{"formula": "wurtzite GaN with Sc on 41.7% of the cation sites, with the dopants filling adjacent basal planes in turn", "case": "stress-free, Ga28Sc20N48 cell, uniform polarization reversal through the layered hexagonal structure", "xc": "r2SCAN+rVV10", "half the switched polarization along c [μC cm⁻²]": 117.7, "average anion displacement relative to the cations [Å]": 1.246, "effective anion charge averaged over the switching path [e]": -2.96}
{"formula": "bare Ru(0001) surface", "case": "reaction RuO4 → RuO3* + O* at a full inhibitor layer of isopropanol (bound by iPrOH → C3H7O* + ½ H2; 3.8 per nm²), slab cell with a surface area of 1.57 nm²", "xc": "optB88-vdW//r2SCAN+rVV10", "remark": "not checked against measurements; the inhibitors move aside, over an unknown barrier", "ΔEr for forming the adsorbed products from the non-interacting reactants [eV]": -4.99}
{"formula": "2H-AlN", "case": "H interstitial, q = +1, w/o free-carrier scattering, directional avg.", "xc": "r2SCAN + T-matrix and Boltzmann transport", "remark": "this method missed its lab check on dopants that give free carriers; the defect's scattering is probably a little low; rough, as an atom is too loosely held to be harmonic", "threshold defect concentration (10% decrease in lattice thermal conductivity κ_lat, 300 K) [cm⁻³]": 2.5e+18, "threshold defect concentration (50% decrease in lattice thermal conductivity κ_lat, 300 K) [cm⁻³]": 5.4e+19}
{"formula": "an isolated pair of neutral Cl and Te atoms", "case": "lowest electronic state found, the interaction energy over the bare nuclei's repulsion", "xc": "scalar-relativistic r2SCAN", "remark": "not checked against measurements", "screening function at r = 0.25 Å": 0.181, "screening function at r = 0.3 Å": 0.145, "screening function at r = 0.35 Å": 0.115, "screening function at r = 0.4 Å": 0.0920, "screening function at r = 0.45 Å": 0.0752, "screening function at r = 0.5 Å": 0.0627}
{"formula": "the reaction Ir(C2H4)2(Cp)* → Ir(C2H4)(Cp)* + C2H4* on Ir(111)", "xc": "r2SCAN+rVV10//rev-vdW-DF2", "remark": "this method puts whole depositions too far uphill", "reaction energy relative to isolated adsorbed species, without coadsorbate interactions [eV]": -2.86}
{"formula": "the reactant complex of the gas-phase protolysis SnCl4 + N2H4 → Sn(NH2NH)Cl3 + HCl", "case": "singlet", "xc": "PW6B95-D3(BJ)//ωB97X-D3(BJ)", "remark": "not checked against measurements", "298 K enthalpy referenced to the isolated reactants [kJ/mol]": -70.4}
{"formula": "single K atom on free-standing monolayer 1H-MoS₂ with one S of the top layer substituted by O", "xc": "RPBE on r2SCAN+rVV10 geometries", "remark": "not checked against measurements", "energy barrier for penetration through the sheet from above, measured from the landing site [eV]": 10.42, "permeation barrier through the sheet from the lower side, relative to the adsorption site where the atom lands [eV]": 10.06}
{"formula": "w-Al₀.₇₅Sc₀.₂₅N with Mg at 18.8% of the metal sites and charge-balancing vacancies at 6.25% of the N sites", "case": "stress-free, Al₂₇Sc₁₂Mg₉N₄₅ SQS supercell, one configuration", "xc": "HSE", "remark": "this method missed its lab check", "theoretical band-gap energy (counting any defect levels) [eV]": 2.18}